First-principles data

Sr5Ir2Ga5 (C2/m, No. 12) by DFT (r2SCAN) => volume-specific absorption cross-section σ_abs/V of a small sphere in H₂O (400–700 nm) 29 μm²/μm³, volume-specific absorption cross-section σ_abs/V of a small sphere in H₂O (700–1350 nm) 7.5 μm²/μm³